Simulation summary

Q: What does r²SCAN give for Mg4ZrN3 [R-3m]?
A: The contrast of the reflectance between polarisations at 633 nm is 20 points, the mean ε2 of the transitions between bands from 800 to 2500 nm is 12.7, the mean absorption of a small sphere in water from 700 to 1350 nm is 14.1 μm² per μm³ and the mean absorption of a small sphere in water from 400 to 700 nm is 20.2 μm² per μm³.